zinc-blende SiGe in F-43m, interstitial B, an ordered alloy, net spin 1 μB at charge 0 and 0 μB at charge -1, in a metastable form at charge -1 by r2SCAN meta-GGA (remark: one charge is never the lowest (negative U)) -> configuration coordinate displacement ΔQ for the 0/-1 transition 3.99 amu^½ Å, maximum displacement of any atom between the q = 0 and q = -1 geometries 0.43 Å
SrNi12B6 in R-3m, r2SCAN structure by r2SCAN meta-GGA -> a-axis ρ₀λ figure of merit in the constant-mean-free-path approximation 14.3 ×10⁻¹⁶ Ω m², ρ₀λ product along c (constant mean free path approximation) 14.1 ×10⁻¹⁶ Ω m², ρλ (constant λ, from direction-averaged σ) 14.2 ×10⁻¹⁶ Ω m²
isolated Co atom adsorbed at the B-type ledge of Cu(111) (triangular microfacet geometry) by transition-state theory on PBEsol with r2SCAN+rVV10's prefactor (remark: the same calculation in r2SCAN+rVV10 missed its lab check on barriers; the prefactor is assumed, and may be tenfold off; only a scale, as the barrier is under 3 kT) -> exchange-mediated step-descent rate per path, 100 °C 1.1e+11 s⁻¹, exchange-mediated step-descent rate per path, 250 °C 2.6e+11 s⁻¹, exchange-mediated step-descent rate per path, 400 °C 4.1e+11 s⁻¹
cubic indium oxide, iron dopant on an indium site (Fe_In), in its lowest form at each charge by r2SCAN meta-GGA (remark: not checked against measurements) -> Ω_rel for q = +1 with E_F at the valence-band maximum -7.8 Å^3, V_rel (q = +1, E_F = CBM) -2.4 Å^3
Sc(Me-amd)Cp adsorbed on Al/Sc-terminated Al3Sc(111), Me-amd: N,N'-dimethylacetamidinate by rev-vdW-DF2 (remark: this method missed its lab check) -> formation energy w.r.t. Sc(s) + CH₄(g) + NH₃(g) + H₂(g) 5.70 eV
rutile SnO2 in P42/mnm, Y on Sn's site, in its lowest form at each charge by HSE06 hybrid DFT (remark: not checked against measurements) -> minimum principal component of the elastic dipole tensor, charge state -1, Fermi level at the valence band maximum (positive for expansion) 8.8 eV, middle principal elastic dipole moment at charge -1, Fermi level at VBM (sign convention: positive expands the crystal) 16.1 eV, largest elastic dipole eigenvalue at charge -1, Fermi energy at the valence-band maximum (positive if the lattice expands) 16.2 eV
gas-phase reaction CoCp2 + HF → CoCpF + CpH by CCSD(T)//PBE0-D3(BJ) (remark: not checked against measurements; a ground state's spin is unsure; a large T1 diagnostic; the products need a change of spin; the barrier from the reactants' complex may be much higher) -> one-step enthalpic barrier at 298 K, measured from the isolated reactants 123.5 kJ/mol
alumina, primary O recoil, corundum structure, bonded to 4 Al, 190-atom cell at 0 K, kicked about 3° off [0001], 49° from pointing at a bonded neighbour, on a line that passes 0.3 Å from the O atom 4.3 Å ahead, one trajectory after a recoil of 35.7 eV by RPBE on r2SCAN geometries (remark: not checked against measurements) -> trajectory maximum of E_pot − E_pot(perfect crystal) 25.25 eV
loss of one Br atom from adsorbed SiHBr₃ to the surface, forming SiHBr₂* and Br*, on Si-terminated WSi₂(112) in the tetragonal phase by harmonic transition-state theory on optB88-vdW//rev-vdW-DF2 (remark: the same calculation in rev-vdW-DF2 missed its lab check on barriers) -> log10 of the forward rate constant in s⁻¹ at 200 °C 8.3, log10 of the forward rate constant in s⁻¹ at 300 °C 9.0, log10 of the forward rate constant in s⁻¹ at 400 °C 9.6, log10 of the reverse rate coefficient in s⁻¹ per surface site at 300 °C, for unit coverages of the reacting species -4.2, log10 of the fraction of gas-phase collisions with the surface that lead to reaction at 300 °C -2.7
the gas-phase ion-pair formation e⁻ + IMe → C5H7N2⁺ (SMILES [CH2]n1[c-][n+](C)cc1) + H⁻ + e⁻, parent molecule: 1,3-dimethylimidazol-2-ylidene by ωB97M-V//ωB97X-D3(BJ) (remark: not checked against measurements) -> thermochemical onset at 0 K 10.00 eV
gaseous AlPhCl, name: chloro(phenyl)aluminium by binary-encounter-Bethe (BEB) theory on Hartree-Fock orbitals with an ωB97M-V threshold (remark: not checked against measurements) -> ionization rate constant K_iz for Maxwellian electrons at T_e = 2 eV 8.6e-16 m³/s, ionization rate constant K_iz for Maxwellian electrons at T_e = 3 eV 5.4e-15 m³/s, ionization rate constant K_iz for Maxwellian electrons at T_e = 5 eV 3e-14 m³/s, ionization rate constant K_iz for Maxwellian electrons at T_e = 10 eV 1.4e-13 m³/s
Cu substituting for Al at the Σ3 (111)[1-10] symmetric tilt grain boundary in CsCl-type IrAl, most stable site, one solute atom per 0.62 nm² by r2SCAN meta-GGA -> smallest Cu-Ir spacing around the Cu solute 2.77 Å, smallest Cu-Al spacing around the Cu solute 3.09 Å, Bader charge of the Cu solute 0.33 e, Voronoi polyhedral volume of the Cu solute atom 17.3 Å^3